According to r2SCAN+rVV10, Y7Sb3Se6 (P-31m, #162) has a D_calc of 5.22 g/cm³, a decomposition energy ΔEd (compound minus competing phases) of 32 meV atom⁻¹ and an atomization energy per atom of 5.30 eV/atom.

At the r2SCAN level, Na3SrTaO5 (P-1) shows an ion-clamped dielectric constant (r²SCAN) of 3.25.

According to r2SCAN, Co2Ni7 (P-31m, #162) has a D_calc of 9.25 g/cm³, a decomposition energy ΔEd (compound minus competing phases) of 13 meV atom⁻¹, an atomization energy per atom of 4.67 eV/atom and a density of states at the Fermi energy of 0.97 per eV per atom.

According to r2SCAN, Cu2AlS3 (Cc) has a formation energy of -0.75 eV/atom.

At the r2SCAN+rVV10 level, La7BiO12 (Pa-3, #205) shows a volume of 18.1 Å^3/atom.

At the r2SCAN level, Mo6CTe8 (R-3, #148) shows a total magnetic moment per atom of 0.00 Bohr magnetons per atom.

At the r2SCAN level, NiCu6Al8 (Pm-3m, #221) shows a formation energy of -0.26 eV/atom.

At the r2SCAN level, a (11-20) slab of RhPdAl2 (R-3m, #166) shows a surface energy per unit area of 1.48 J/m2.